First-principles data

r2SCAN predicts that an O atom (bonded to 1 In, 1 Ga and 1 Zn; 2.13 Å from the defect) at interstitial H (charge +1; as a hydroxyl; nearest metals Zn at 2.4 Å, In at 2.7 Å, In at 2.7 Å, Zn at 2.9 Å and Zn at 3.0 Å) in amorphous oxide with a metal composition of In:Ga:Zn = 2:1:3 (remark: not checked against measurements; a learned potential made the glass; without the cell's charged background, about 0.2 eV higher per unit of positive charge; with the core hole its sign may differ) has an O 1s binding energy shift without final-state effects, relative to the O average in the defect-free film of 0.22 eV and an O 1s BE shift (initial state only, same atom, defective minus pristine) of 0.26 eV.

r2SCAN predicts that an O atom (bonded to 4 In; 2.66 Å from the defect) at an O vacancy holding one H (charge +1; as H on metal; the missing O was bonded to 4 In; nearest metals In at 1.9 Å, In at 2.3 Å, In at 2.6 Å, In at 2.8 Å and In at 3.3 Å) in amorphous In-Ga oxide (In:Ga = 3:1) (remark: not checked against measurements; a learned potential made the glass; without the cell's charged background, about 0.2 eV higher per unit of positive charge; with the core hole its sign may differ) has an O 1s binding energy shift without final-state effects, relative to the O average in the defect-free film of 0.33 eV and an O 1s BE shift (initial state only, same atom, defective minus pristine) of 0.09 eV.

r2SCAN gives an O atom (bonded to 2 In and 2 Ga; 3.37 Å from the defect) at an O vacancy with one H 2.2 Å away (charge -1; as H on metal; the missing O was bonded to 2 In and 2 Ga; the metals nearest to the vacant site are In at 1.5 Å, Zn at 1.7 Å, In at 2.3 Å, Ga at 2.8 Å and Ga at 3.7 Å) in amorphous oxide with a metal composition of In:Ga:Zn = 4:2:3 (remark: not checked against measurements; a learned potential made the glass; metals trap two of the electrons, and in HSE06 such forms are almost never as stable as charge +1; without the cell's charged background, about 0.2 eV higher per unit of positive charge; with the core hole its sign may differ) an O 1s binding energy shift without final-state effects, relative to the O average in the defect-free film of 0.55 eV and an O 1s BE shift (initial state only, same atom, defective minus pristine) of -0.01 eV.

r2SCAN predicts that an O atom (bonded to 2 In and 1 Ga; 3.18 Å from the defect) at interstitial H (charge -1; as H on metal; nearest metals In at 1.7 Å, Ga at 2.7 Å, In at 2.8 Å, Ga at 2.8 Å and Ga at 3.4 Å) in amorphous oxide of In and Ga in the atomic ratio 1:1 (remark: not checked against measurements; a learned potential made the glass; usually not the lowest form at this charge; without the cell's charged background, about 0.2 eV higher per unit of positive charge; with the core hole its sign may differ) has an O 1s binding energy shift without final-state effects, relative to the O average in the defect-free film of 0.27 eV and an O 1s BE shift (initial state only, same atom, defective minus pristine) of -0.26 eV.

r2SCAN gives an O atom (bonded to 1 In and 3 Zn; 3.67 Å from the defect) at an O vacancy (charge +2; the missing O was bonded to 4 Zn; nearest metals Zn at 1.9 Å, Zn at 1.9 Å, Zn at 2.1 Å, Zn at 2.3 Å and Zn at 3.4 Å) in amorphous In-Zn oxide (In:Zn = 1:5) (remark: not checked against measurements; a learned potential made the glass; includes a lasting rearrangement of the glass; without the cell's charged background, about 0.2 eV higher per unit of positive charge; with the core hole its sign may differ) an O 1s binding energy shift without final-state effects, relative to the O average in the defect-free film of 0.14 eV and an O 1s BE shift (initial state only, same atom, defective minus pristine) of 0.39 eV.

r2SCAN predicts that an O atom (bonded to 2 Ga; to 3 Ga without the defect; 1.58 Å from the defect) at interstitial H (charge +1; as a hydroxyl; nearest metals Ga at 2.3 Å, Zn at 2.4 Å, Zn at 2.4 Å, Ga at 2.7 Å and Ga at 3.0 Å) in amorphous oxide with a metal composition of In:Ga:Zn = 1:4:1 (remark: not checked against measurements; a learned potential made the glass; without the cell's charged background, about 0.2 eV higher per unit of positive charge; with the core hole its sign may differ) has an O 1s binding energy shift without final-state effects, relative to the O average in the defect-free film of -0.29 eV and an O 1s BE shift (initial state only, same atom, defective minus pristine) of -0.30 eV.

r2SCAN gives an O atom (bonded to 1 In, 1 Ga and 2 Zn; 3.82 Å from the defect) at interstitial H (charge +1; as a hydroxyl; nearest metals Zn at 2.2 Å, Zn at 2.6 Å, Ga at 2.7 Å, Ga at 2.8 Å and In at 2.9 Å) in amorphous oxide with a metal composition of In:Ga:Zn = 1:2:1 (remark: not checked against measurements; a learned potential made the glass; without the cell's charged background, about 0.2 eV higher per unit of positive charge; with the core hole its sign may differ) an O 1s binding energy shift without final-state effects, relative to the O average in the defect-free film of -0.28 eV and an O 1s BE shift (initial state only, same atom, defective minus pristine) of 0.20 eV.

r2SCAN predicts that an O atom (bonded to 2 Ga and 1 Zn; 2.66 Å from the defect) at an O vacancy (charge 0; the missing O was bonded to 2 Ga and 1 Zn; nearest metals Zn at 1.3 Å, Ga at 1.6 Å, Ga at 2.8 Å, Ga at 3.2 Å and Ga at 3.5 Å) in amorphous Ga-Zn oxide (Ga:Zn = 2:1) (remark: not checked against measurements; a learned potential made the glass; includes a lasting rearrangement of the glass; with the core hole its sign may differ) has an O 1s binding energy shift without final-state effects, relative to the O average in the defect-free film of -0.28 eV and an O 1s BE shift (initial state only, same atom, defective minus pristine) of -0.12 eV.

r2SCAN predicts that an O atom (bonded to 1 Ga and 3 Zn; 3.25 Å from the defect) at interstitial H (charge +1; as a hydroxyl; nearest metals Zn at 2.3 Å, Zn at 2.5 Å, Ga at 2.6 Å, Zn at 2.8 Å and Ga at 2.9 Å) in amorphous oxide of Ga and Zn in the atomic ratio 1:2 (remark: not checked against measurements; a learned potential made the glass; includes a lasting rearrangement of the glass; without the cell's charged background, about 0.2 eV higher per unit of positive charge; with the core hole its sign may differ) has an O 1s binding energy shift without final-state effects, relative to the O average in the defect-free film of 0.37 eV and an O 1s BE shift (initial state only, same atom, defective minus pristine) of -0.07 eV.

r2SCAN predicts that an O atom (bonded to 2 Ga and 1 Zn; 3.08 Å from the defect) at interstitial H (charge -1; as H on metal; nearest metals Zn at 1.7 Å, Ga at 1.7 Å, Zn at 2.6 Å, Ga at 3.2 Å and In at 3.3 Å) in amorphous oxide with a metal composition of In:Ga:Zn = 1:1:2 (remark: not checked against measurements; a learned potential made the glass; usually not the lowest form at this charge; includes a lasting rearrangement of the glass; without the cell's charged background, about 0.2 eV higher per unit of positive charge; with the core hole its sign may differ) has an O 1s binding energy shift without final-state effects, relative to the O average in the defect-free film of 0.09 eV and an O 1s BE shift (initial state only, same atom, defective minus pristine) of 0.06 eV.

r2SCAN gives an O atom (bonded to 3 Ga; 2.76 Å from the defect) at an O vacancy holding one H (charge -1; as H on metal; the missing O was bonded to 3 Ga and 1 Zn; nearest metals Ga at 1.6 Å, Ga at 1.7 Å, Ga at 2.3 Å, Zn at 2.6 Å and Ga at 3.4 Å) in amorphous Ga-Zn oxide (Ga:Zn = 5:1) (remark: not checked against measurements; a learned potential made the glass; metals trap two of the electrons; without the cell's charged background, about 0.2 eV higher per unit of positive charge; with the core hole its sign may differ) an O 1s binding energy shift without final-state effects, relative to the O average in the defect-free film of 0.01 eV and an O 1s BE shift (initial state only, same atom, defective minus pristine) of 0.22 eV.

r2SCAN predicts that an O atom (bonded to 1 In and 3 Zn; 2.64 Å from the defect) at an O vacancy with one H 2.9 Å away (charge -1; as H on metal; the missing O was bonded to 1 In and 3 Zn; the metals nearest to the vacant site are Zn at 1.5 Å, Zn at 1.6 Å, Zn at 1.9 Å, In at 2.7 Å and In at 2.9 Å) in amorphous oxide of In and Zn in the atomic ratio 1:2 (remark: not checked against measurements; a learned potential made the glass; metals trap two of the electrons, and in HSE06 such forms are almost never as stable as charge +1; without the cell's charged background, about 0.2 eV higher per unit of positive charge; with the core hole its sign may differ) has an O 1s binding energy shift without final-state effects, relative to the O average in the defect-free film of 0.17 eV and an O 1s BE shift (initial state only, same atom, defective minus pristine) of 0.07 eV.

r2SCAN gives an O atom (bonded to 1 In and 2 Ga; 2.88 Å from the defect) at an O vacancy (charge +2; the missing O was bonded to 3 Ga; nearest metals Ga at 1.9 Å, Ga at 2.1 Å, Ga at 2.4 Å, Ga at 3.3 Å and Ga at 3.3 Å) in amorphous oxide with a metal composition of In:Ga:Zn = 1:3:2 (remark: not checked against measurements; a learned potential made the glass; includes a lasting rearrangement of the glass; without the cell's charged background, about 0.2 eV higher per unit of positive charge; with the core hole its sign may differ) an O 1s binding energy shift without final-state effects, relative to the O average in the defect-free film of 0.20 eV and an O 1s BE shift (initial state only, same atom, defective minus pristine) of -0.26 eV.

r2SCAN predicts that an O atom (bonded to 2 In and 2 Ga; 2.91 Å from the defect) at an O vacancy (charge +2; the missing O was bonded to 3 Ga; nearest metals Ga at 2.2 Å, Ga at 2.6 Å, Ga at 2.6 Å, Ga at 3.1 Å and Ga at 3.2 Å) in amorphous oxide of In and Ga in the atomic ratio 1:2 (remark: not checked against measurements; a learned potential made the glass; includes a lasting rearrangement of the glass; without the cell's charged background, about 0.2 eV higher per unit of positive charge; with the core hole its sign may differ) has an O 1s binding energy shift without final-state effects, relative to the O average in the defect-free film of -0.03 eV and an O 1s BE shift (initial state only, same atom, defective minus pristine) of -0.27 eV.

r2SCAN gives an O atom (bonded to 1 Ga and 3 Zn; 3.05 Å from the defect) at interstitial H (charge +1; as a hydroxyl; nearest metals Zn at 2.3 Å, Zn at 2.4 Å, Zn at 2.5 Å, Ga at 2.8 Å and Zn at 2.8 Å) in amorphous oxide with a metal composition of In:Ga:Zn = 1:3:6 (remark: not checked against measurements; a learned potential made the glass; without the cell's charged background, about 0.2 eV higher per unit of positive charge; with the core hole its sign may differ) an O 1s binding energy shift without final-state effects, relative to the O average in the defect-free film of -0.06 eV and an O 1s BE shift (initial state only, same atom, defective minus pristine) of 0.38 eV.

r2SCAN predicts that an O atom (bonded to 3 Ga; to 4 Ga without the defect; 1.79 Å from the defect) at an O vacancy with one H 2.9 Å away (charge -1; as H on metal; the missing O was bonded to 4 Ga; the metals nearest to the vacant site are Ga at 1.4 Å, Ga at 1.5 Å, Ga at 2.4 Å, Ga at 3.5 Å and Ga at 3.8 Å) in amorphous oxide of In and Ga in the atomic ratio 1:5 (remark: not checked against measurements; a learned potential made the glass; metals trap two of the electrons, and in HSE06 such forms are almost never as stable as charge +1; without the cell's charged background, about 0.2 eV higher per unit of positive charge; with the core hole its sign may differ) has an O 1s binding energy shift without final-state effects, relative to the O average in the defect-free film of -0.59 eV and an O 1s BE shift (initial state only, same atom, defective minus pristine) of -0.36 eV.

r2SCAN predicts that an O atom (bonded to 1 Ga and 3 Zn; 3.32 Å from the defect) at interstitial H (charge -1; as a hydroxyl; nearest metals Zn at 2.3 Å, Zn at 2.4 Å, Zn at 2.6 Å, Ga at 2.6 Å and Zn at 2.6 Å) in amorphous oxide of Ga and Zn in the atomic ratio 1:5 (remark: not checked against measurements; a learned potential made the glass; metals trap two of the electrons, and in HSE06 such forms are almost never as stable as charge +1; includes a lasting rearrangement of the glass; without the cell's charged background, about 0.2 eV higher per unit of positive charge; with the core hole its sign may differ) has an O 1s binding energy shift without final-state effects, relative to the O average in the defect-free film of 0.42 eV and an O 1s BE shift (initial state only, same atom, defective minus pristine) of -0.30 eV.

r2SCAN predicts that an O atom (bonded to 4 In; 2.96 Å from the defect) at an O vacancy with one H 3.1 Å away (charge -1; as H on metal; the missing O was bonded to 3 In; the metals nearest to the vacant site are In at 1.5 Å, In at 2.1 Å, In at 2.4 Å, Zn at 2.4 Å and In at 3.6 Å) in amorphous oxide of In and Zn in the atomic ratio 2:1 (remark: not checked against measurements; a learned potential made the glass; it may ionize in a larger cell; metals trap two of the electrons, and in HSE06 such forms are almost never as stable as charge +1; includes a lasting rearrangement of the glass; without the cell's charged background, about 0.2 eV higher per unit of positive charge; with the core hole its sign may differ) has an O 1s binding energy shift without final-state effects, relative to the O average in the defect-free film of 0.77 eV and an O 1s BE shift (initial state only, same atom, defective minus pristine) of 0.08 eV.

r2SCAN gives an O atom (bonded to 2 In and 2 Ga; 3.96 Å from the defect) at an O vacancy holding one H (charge -1; as H on metal; the missing O was bonded to 2 In and 1 Ga; nearest metals In at 1.9 Å, In at 2.1 Å, Ga at 2.4 Å, Ga at 3.3 Å and Ga at 3.4 Å) in amorphous oxide with a metal composition of In:Ga:Zn = 3:2:1 (remark: not checked against measurements; a learned potential made the glass; it may ionize in a larger cell; metals trap two of the electrons, and in HSE06 such forms are almost never as stable as charge +1; without the cell's charged background, about 0.2 eV higher per unit of positive charge; with the core hole its sign may differ) an O 1s binding energy shift without final-state effects, relative to the O average in the defect-free film of -0.16 eV and an O 1s BE shift (initial state only, same atom, defective minus pristine) of -0.46 eV.

r2SCAN gives an O atom (bonded to 2 In, 1 Ga and 1 Zn; 2.76 Å from the defect) at an O vacancy with one H 2.8 Å away (charge -1; as H on metal; the missing O was bonded to 1 In, 1 Ga and 2 Zn; the metals nearest to the vacant site are Ga at 1.5 Å, In at 1.8 Å, Zn at 2.7 Å, Zn at 2.9 Å and Zn at 3.0 Å) in amorphous oxide with a metal composition of In:Ga:Zn = 3:1:2 (remark: not checked against measurements; a learned potential made the glass; it may ionize in a larger cell; metals trap two of the electrons, and in HSE06 such forms are almost never as stable as charge +1; without the cell's charged background, about 0.2 eV higher per unit of positive charge; with the core hole its sign may differ) an O 1s binding energy shift without final-state effects, relative to the O average in the defect-free film of 0.35 eV and an O 1s BE shift (initial state only, same atom, defective minus pristine) of 0.01 eV.

r2SCAN predicts that an O atom (bonded to 3 In and 1 Ga; 3.02 Å from the defect) at an O vacancy holding one H (charge +1; as H on metal; the missing O was bonded to 3 In and 1 Ga; nearest metals In at 2.2 Å, In at 2.2 Å, In at 2.2 Å, Ga at 2.3 Å and Ga at 4.0 Å) in amorphous oxide of In and Ga in the atomic ratio 2:1 (remark: not checked against measurements; a learned potential made the glass; without the cell's charged background, about 0.2 eV higher per unit of positive charge; with the core hole its sign may differ) has an O 1s binding energy shift without final-state effects, relative to the O average in the defect-free film of 0.26 eV and an O 1s BE shift (initial state only, same atom, defective minus pristine) of 0.14 eV.

r2SCAN predicts that an O atom (bonded to 3 In; 2.99 Å from the defect) at interstitial H (charge -1; as a hydroxyl; nearest metals In at 2.7 Å, In at 2.7 Å, In at 2.9 Å, In at 3.3 Å and In at 3.3 Å) in amorphous In-Zn oxide (In:Zn = 5:1) (remark: not checked against measurements; a learned potential made the glass; metals trap two of the electrons, and in HSE06 such forms are almost never as stable as charge +1; includes a lasting rearrangement of the glass; without the cell's charged background, about 0.2 eV higher per unit of positive charge; with the core hole its sign may differ) has an O 1s binding energy shift without final-state effects, relative to the O average in the defect-free film of -0.64 eV and an O 1s BE shift (initial state only, same atom, defective minus pristine) of -0.24 eV.

r2SCAN predicts that an O atom (bonded to 1 In and 2 Zn; to 1 In and 3 Zn without the defect; 2.93 Å from the defect) at an O vacancy with one H 2.2 Å away (charge -1; as H on metal; the missing O was bonded to 1 Ga and 2 Zn; the metals nearest to the vacant site are Zn at 1.6 Å, Ga at 1.7 Å, Zn at 1.7 Å, Zn at 2.7 Å and Zn at 3.3 Å) in amorphous InGaZnO4 (remark: not checked against measurements; a learned potential made the glass; it may ionize in a larger cell; metals trap two of the electrons, and in HSE06 such forms are almost never as stable as charge +1; without the cell's charged background, about 0.2 eV higher per unit of positive charge; with the core hole its sign may differ) has an O 1s binding energy shift without final-state effects, relative to the O average in the defect-free film of -0.27 eV and an O 1s BE shift (initial state only, same atom, defective minus pristine) of -0.48 eV.

r2SCAN predicts that an O atom (bonded to 1 In and 3 Zn; 2.83 Å from the defect) at an O vacancy holding one H (charge +1; as H on metal; the missing O was bonded to 2 In and 2 Zn; nearest metals Zn at 1.9 Å, Zn at 2.2 Å, In at 2.4 Å, In at 2.4 Å and Zn at 3.1 Å) in amorphous oxide of In and Zn in the atomic ratio 1:3 (remark: not checked against measurements; a learned potential made the glass; without the cell's charged background, about 0.2 eV higher per unit of positive charge; with the core hole its sign may differ) has an O 1s binding energy shift without final-state effects, relative to the O average in the defect-free film of 0.75 eV and an O 1s BE shift (initial state only, same atom, defective minus pristine) of 0.24 eV.